When ordered Hf₀.₇₅Zr₀.₂₅CoNiIn (space group P-43m, No. 215) is calculated with SevenNet-l3i5 (machine-learned potential), the G_VRH is 32.69 GPa, the isotropic Young's modulus in the Voigt–Reuss–Hill (VRH) scheme is 91.32 GPa, the highest Γ-point phonon frequency of the simulation cell is 176.5 1/cm, the enthalpy of mixing ΔH_mix from the F-43m end members HfCoNiIn and ZrCoNiIn is -0.548 meV/atom, the Voigt-Reuss-Hill Poisson ratio ν_VRH is 0.397 and the polycrystalline longitudinal sound velocity is 4.296 km s⁻¹.
We ran DFT (r2SCAN) on the (11-20) surface of KLiPdCl6 (space group P312) (9.4 Å film) and found that its surface energy is 0.40 J m⁻².
When a neutral Cl vacancy defect (site 2 of 2) in Na₂AgPbCl₆ (space group R3, No. 146) (30-atom simulation cell) is calculated with BEEF-vdW, the N(E) within ~0.4 eV of EF is 0.280 states/eV per atom.
When LaYNi₄Ga₂ (space group P-6m2, No. 187) is calculated with DFT (PBEsol), the N(E) within ~0.4 eV of EF is 0.630 states/eV per atom.
We ran DFT (r2SCAN) on Br substituting for Se in Zn7S4Se3 (space group R3) (1 in 6) and found that its substitution energy E_sub is 1.98 eV.
When a (110)-oriented surface of MgC₂ (space group P4₂/mnm, No. 136) (t_film = 8.3 Å) is calculated with HISS, the theoretical direct gap Eg,dir is 4.618 eV.
When a Pd substitutional on Cr in rock-salt CrN (sublattice concentration 1/16) is calculated with HISS (remark: not the ground state), the N(E) within ~0.4 eV of EF is 0.032 states/eV per atom, the spin polarization near the Fermi level is 98.83 % and the largest atomic spin magnetic moment is 2.729 μ_B.
When a neutral H interstitial in WSTe (space group P-6m2) (24-atom cell, from the pure elements) is calculated with SevenNet-0+D3(BJ) (machine-learned potential), the E_f is 0.51 eV.
We ran r2SCAN+rVV10 on a Te substitutional on vanadium in scheelite ScVO₄ (sublattice concentration 1/4) and found that its cell spin magnetic moment is 1 μ_B and its largest atomic spin magnetic moment is 0.401 μ_B.
When ZrTa₂MoGe₂ (space group Fmm2, No. 42) is calculated with PET-OMAD-S (machine-learned potential), the average volume per atom is 16.8 Å³ per atom.
We ran r2SCAN+D3(BJ) on the (101) surface of LaZnPO (space group P4/nmm) (3.6 Å film) and found that its conduction band minimum below the vacuum level is 1.91 eV.
When a (110)-oriented surface of M-YTaO₄ (t_film = 9.5 Å) is calculated with DFT (PBEsol), the surface energy is 1.14 J m⁻².